DFT results

Q: What does r2SCAN+rVV10 give for clean monoclinic HfO2(001) substrate after XeF2 adsorption (coverage 0.95 per nm², reacted: split into Xe (on Hf) and 2 × F (on Hf), 2 Xe-F bonds opened) (remark: not checked against measurements; the surface is metastable, as it has a lower form; other products may be lower)?
A: The reaction energy for chemisorption from the gas, with reaction at the surface (negative = exothermic) is -4.75 eV.

Q: What does rev-vdW-DF2 give for the band of the symmetric C-H stretch of CH3 bonded to C (6 modes per cell) at the reacting site after the step O-H* + Hf(NEt2)4 → O-Hf(NEt2)3* + HNEt2 on α-cristobalite SiO2(101) with 4.9 single silanols per nm² (1.6 nm² cell) (remark: the product may have lower forms)?
A: The average length of the stretching bonds is 1.103 angstrom.